First-principles data

r²SCAN run on BiInZr₄N₂ (space group P-6m2) finished: bulk modulus B0 = 135 GPa
r²SCAN run on Ba2Au2SnP (space group P-6m2) finished: Im ε_inter at ħω = 3 eV = 8.5, Im ε_inter at ħω = 5 eV = 6.5
r²SCAN run on Pd₅CoTe (space group P4/mmm) finished: avg. Bader vol. (Co) = 11.4 Å3, avg. Bader vol. (Pd) = 16.8 Å3, avg. Bader vol. (Te) = 20.8 Å3
r²SCAN run on In₅CuPd₆ (space group Immm) finished: λ_dip (reflectance) = 500 nm, reflectance at the dip minimum = 36 %
r²SCAN run on Cu₂RhMgSc₄ (space group R-3m) finished: electronic DOS at the Fermi energy = 0.72 per eV per atom
r²SCAN with spin–orbit coupling run on SrZn₂As₂O₈ (space group P2₁/c) finished: SOC-induced valence-band spin splitting = 0.00 meV, valence-band spin-splitting constant = 0.00 eV Å, SOC-induced conduction-band spin splitting = 0.00 meV, CB spin-splitting coefficient α = 0.00 eV Å
r²SCAN run on Ir₂CoCr (space group Pmm2) finished: Cr 3d projected DOS at the Fermi level (states/eV per Cr atom) = 0.72, Co 3d projected DOS at the Fermi level (states/eV per Co atom) = 0.95, Ir 5d projected DOS at the Fermi level (states/eV per Ir atom) = 0.50
r²SCAN run on Ta2Co3Ga (space group P63/mmc) finished: Ta 5d projected DOS at the Fermi level (states/eV per Ta atom) = 0.85, Co 3d projected DOS at the Fermi level (states/eV per Co atom) = 0.64, Ga 4s projected DOS at the Fermi level (states/eV per Ga atom) = 0.012, Ga 4p projected DOS at the Fermi level (states/eV per Ga atom) = 0.26